Calculated properties

Within r²SCAN, the (010) surface of InGaAlSb3 (Cm) (slab thickness = 13.3 Å) is found to have a computed smallest direct gap of 1.095 eV. Within PET-OMat-S (machine-learned potential), Y2CoAgBi2 (R3m) is found to have a bulk elastic modulus of 71 GPa.